Calculated properties

The chlorine–vacancy complex (Cl_C–V_Si) in 4H-SiC in P63mc (4H polytype, charge state +1, S = 1, at the hexagonal Si and quasi-cubic C sites, approximately Cs symmetry) was studied in HSE, where its total spin population on the C atoms equals 1.88 electrons, its total spin population on the Cl atoms equals 0.02 electrons and its total spin population on the Si atoms equals 0.10 electrons.